When an O atom (bonded to 2 Ga and 1 Zn; 2.70 Å from the defect) at interstitial H (charge -1; as H on metal; nearest metals Ga at 1.6 Å, Ga at 2.0 Å, Ga at 2.8 Å, Zn at 3.3 Å and In at 3.4 Å) in reduced-density amorphous InGaZnO$_{4}$ (ρ = 4.75 g cm⁻³) is calculated with HSE06 on r²SCAN geometries (remark: such values missed their lab check; a learned potential made the glass; usually not the lowest form at this charge), the quadrupole coupling C_Q of ¹⁷O is 4.59 MHz.
We ran r2SCAN on an O atom (bonded to 4 In at 2.17 to 2.37 Å) in amorphous In-Zn mixed oxide with a molar In-to-Zn ratio of 1:2 (quenched sample no. 2, free of defects) (remark: such values missed their lab check; a learned potential made the glass) and found that its quadrupole coupling C_Q of ¹⁷O is 4.49 MHz and its field-gradient asymmetry η is 0.39.
We ran LAK on r²SCAN geometries on an O atom (bonded to 3 In and 1 Ga at 1.95 to 2.18 Å) in a-InGaZnO (In:Ga:Zn = 3:1:1) (quenched sample no. 3, free of defects) (remark: such values missed their lab check; a learned potential made the glass) and found that its quadrupole coupling C_Q of ¹⁷O is 2.29 MHz.
We ran HSE06 on r²SCAN geometries on an O atom (bonded to 2 In and 2 Zn; 3.12 Å from the defect) at interstitial H (charge -1; as H on metal; nearest metals In at 1.8 Å, In at 2.3 Å, Zn at 2.4 Å, Zn at 3.0 Å and Zn at 3.1 Å) in a-InGaZnO (In:Ga:Zn = 2:1:1) (remark: such values missed their lab check; a learned potential made the glass; usually not the lowest form at this charge) and found that its quadrupole coupling C_Q of ¹⁷O is -3.51 MHz.
We ran HSE06 on r²SCAN geometries on an O atom (bonded to 4 Zn; 2.43 Å from the defect) at an O vacancy (charge +2; the missing O was bonded to 1 In, 1 Ga and 2 Zn; nearest metals Zn at 1.8 Å, In at 2.3 Å, Zn at 2.5 Å, Zn at 3.0 Å and Ga at 3.1 Å) in a-InGaZnO (In:Ga:Zn = 1:1:2) (remark: such values missed their lab check; a learned potential made the glass; includes a lasting rearrangement of the glass) and found that its quadrupole coupling C_Q of ¹⁷O is 2.86 MHz.
When an O atom (bonded to 1 In, 1 Ga and 1 Zn; 2.83 Å from the defect) at an O vacancy holding one H (charge +1; as H on metal; the missing O was bonded to 1 In, 1 Ga and 2 Zn; nearest metals Ga at 1.8 Å, Zn at 2.0 Å, In at 2.1 Å, Zn at 2.7 Å and Zn at 3.0 Å) in a-InGaZnO (In:Ga:Zn = 5:1:6) is calculated with r2SCAN (remark: such values missed their lab check; a learned potential made the glass), the quadrupole coupling C_Q of ¹⁷O is 4.88 MHz and the field-gradient asymmetry η is 0.05.
When an O atom (bonded to 1 In, 2 Ga and 1 Zn at 1.90 to 2.22 Å) in a-InGaZnO (In:Ga:Zn = 2:2:1) (quenched sample no. 3, free of defects) is calculated with HSE06 on r²SCAN geometries (remark: such values missed their lab check; a learned potential made the glass), the quadrupole coupling C_Q of ¹⁷O is -2.90 MHz.
When an O atom (bonded to 2 In, 1 Ga and 1 Zn; 3.38 Å from the defect) at an O vacancy holding one H (charge +1; as H on metal; the missing O was bonded to 3 In; nearest metals In at 2.1 Å, In at 2.2 Å, In at 2.4 Å, In at 3.1 Å and In at 3.2 Å) in amorphous In-Ga-Zn oxide (In:Ga:Zn = 4:2:3) is calculated with r2SCAN (remark: such values missed their lab check; a learned potential made the glass; the sign means little, as η is near 1), the quadrupole coupling C_Q of ¹⁷O is -2.16 MHz and the field-gradient asymmetry η is 0.99.
When an O atom (bonded to 2 In and 2 Zn; 2.90 Å from the defect) at an O vacancy (charge +2; the missing O was bonded to 2 In and 2 Zn; nearest metals In at 1.6 Å, Zn at 2.8 Å, In at 2.8 Å, Zn at 3.2 Å and Zn at 3.2 Å) in amorphous In-Zn mixed oxide with a molar In-to-Zn ratio of 1:3 is calculated with r2SCAN (remark: such values missed their lab check; a learned potential made the glass; includes a lasting rearrangement of the glass), the quadrupole coupling C_Q of ¹⁷O is 3.28 MHz and the field-gradient asymmetry η is 0.09.
When an O atom (bonded to 3 In; 3.53 Å from the defect) at an O vacancy (charge 0; the missing O was bonded to 1 In, 1 Ga and 2 Zn; nearest metals Ga at 1.8 Å, Zn at 1.9 Å, Zn at 2.4 Å, In at 2.5 Å and In at 3.4 Å) in a-InGaZnO (In:Ga:Zn = 3:1:2) is calculated with LAK on r²SCAN geometries (remark: such values missed their lab check; a learned potential made the glass), the quadrupole coupling C_Q of ¹⁷O is 4.03 MHz.
We ran LAK on r²SCAN geometries on an O atom (bonded to 2 Ga and 1 Zn; 2.84 Å from the defect) at an O vacancy (charge +2; the missing O was bonded to 3 Ga; nearest metals Ga at 2.2 Å, Ga at 2.2 Å, Ga at 2.8 Å, Ga at 3.3 Å and Zn at 3.4 Å) in amorphous Ga-Zn mixed oxide with a molar Ga-to-Zn ratio of 2:1 (remark: such values missed their lab check; a learned potential made the glass; includes a lasting rearrangement of the glass) and found that its quadrupole coupling C_Q of ¹⁷O is 5.30 MHz.
We ran HSE06 on r²SCAN geometries on an O atom (bonded to 2 Ga and 1 Zn at 1.82 to 2.02 Å) in a-InGaZnO (In:Ga:Zn = 1:3:2) (quenched sample no. 5, free of defects) (remark: such values missed their lab check; a learned potential made the glass) and found that its quadrupole coupling C_Q of ¹⁷O is 4.18 MHz.
When an O atom (bonded to 3 Ga; to 4 Ga without the defect; 2.54 Å from the defect) at an O vacancy (charge 0; the missing O was bonded to 3 Ga; nearest metals Ga at 1.5 Å, Ga at 1.6 Å, Ga at 2.2 Å, Ga at 3.4 Å and Ga at 3.5 Å) in am-Ga$_{2}$O$_{3}$ is calculated with LAK on r²SCAN geometries (remark: such values missed their lab check; a learned potential made the glass), the quadrupole coupling C_Q of ¹⁷O is 4.63 MHz.
We ran LAK on r²SCAN geometries on an O atom (bonded to 2 In and 2 Zn at 2.00 to 2.29 Å) in amorphous In-Zn oxide (In:Zn = 1:1) (defect-free, quenched sample 4) (remark: such values missed their lab check; a learned potential made the glass) and found that its quadrupole coupling C_Q of ¹⁷O is -2.47 MHz.
We ran HSE06 on r²SCAN geometries on an O atom (bonded to 2 In and 1 Zn; 3.33 Å from the defect) at interstitial H (charge +1; as a hydroxyl; nearest metals Ga at 2.4 Å, In at 2.6 Å, Zn at 2.6 Å, Ga at 2.8 Å and In at 3.1 Å) in amorphous In-Ga-Zn oxide (In:Ga:Zn = 3:2:1) (remark: such values missed their lab check; a learned potential made the glass) and found that its quadrupole coupling C_Q of ¹⁷O is 6.03 MHz.
When an O atom (bonded to 2 In and 1 Ga; 3.02 Å from the defect) at interstitial H (charge -1; as a hydroxyl; nearest metals In at 2.6 Å, In at 2.6 Å, In at 2.8 Å, In at 2.9 Å and In at 3.0 Å) in amorphous In-Ga-Zn oxide (In:Ga:Zn = 10:1:1) is calculated with LAK on r²SCAN geometries (remark: such values missed their lab check; a learned potential made the glass; it may ionize in a larger cell; metals trap two of the electrons, and in HSE06 such forms are almost never as stable as charge +1; includes a lasting rearrangement of the glass), the quadrupole coupling C_Q of ¹⁷O is 3.37 MHz.
When an O atom (bonded to 3 In and 1 Ga; 2.78 Å from the defect) at an O vacancy (charge 0; the missing O was bonded to 3 In and 1 Ga; nearest metals Ga at 1.7 Å, In at 2.0 Å, In at 2.5 Å, In at 2.7 Å and In at 3.2 Å) in amorphous In-Ga oxide (In:Ga = 1:1) is calculated with LAK on r²SCAN geometries (remark: such values missed their lab check; a learned potential made the glass; it may ionize in a larger cell), the quadrupole coupling C_Q of ¹⁷O is -1.32 MHz.
We ran r²SCAN with semicore states on an O atom (bonded to 3 Ga at 1.87 to 1.93 Å) in amorphous In-Ga oxide (In:Ga = 1:2) (defect-free, quenched sample 2) (remark: such values missed their lab check; a learned potential made the glass) and found that its quadrupole coupling C_Q of ¹⁷O is 5.89 MHz.
We ran HSE06 on r²SCAN geometries on an O atom (bonded to 4 In; 3.04 Å from the defect) at interstitial H (charge -1; as a hydroxyl; nearest metals In at 2.3 Å, Zn at 2.3 Å, In at 2.4 Å, In at 2.5 Å and In at 2.9 Å) in amorphous In-Zn oxide (In:Zn = 2:1) (remark: such values missed their lab check; a learned potential made the glass; it may ionize in a larger cell; metals trap two of the electrons, and in HSE06 such forms are almost never as stable as charge +1; includes a lasting rearrangement of the glass) and found that its quadrupole coupling C_Q of ¹⁷O is -1.95 MHz.
When an O atom (bonded to 1 Ga and 2 Zn; 3.89 Å from the defect) at interstitial H (charge +1; as a hydroxyl; nearest metals Zn at 2.4 Å, Ga at 2.5 Å, Zn at 2.6 Å, Zn at 2.8 Å and Zn at 2.9 Å) in amorphous In-Ga-Zn oxide (In:Ga:Zn = 1:3:6) is calculated with LAK on r²SCAN geometries (remark: such values missed their lab check; a learned potential made the glass), the quadrupole coupling C_Q of ¹⁷O is 4.63 MHz.
We ran r2SCAN on an O atom (bonded to 2 Ga and 1 Zn at 1.85 to 1.92 Å) in a-InGaZnO (In:Ga:Zn = 1:1:4) (quenched sample no. 1, free of defects) (remark: such values missed their lab check; a learned potential made the glass) and found that its quadrupole coupling C_Q of ¹⁷O is 5.58 MHz and its field-gradient asymmetry η is 0.30.